First-principles data

Q: What does PET-MAD-S 1.6 (machine-learned potential) give for In2Ga2NAs3 (Pm) (+1% biaxial strain in the (100) plane)?
A: The volume is 22.3 Å^3/atom.